Simulation summary

We ran r2SCAN on C substituting for Si at the coincidence interface of Pnma NiSi(010) with Ta-terminated WC-type TaN(0001) (one solute atom per 1.42 nm², matched at 5:19 surface cells, rotated by 7.4°, TaN strained by 3.5% and -3%) (remark: not checked against measurements; an idealized interface, with no sites tried inside the TaN; the host has moments that may be an artifact; the conductor would break within itself first) and found that its energy to move a solute from a substitutional site in bulk NiSi to the NiSi fracture surface (negative if bound) is -2.06 eV.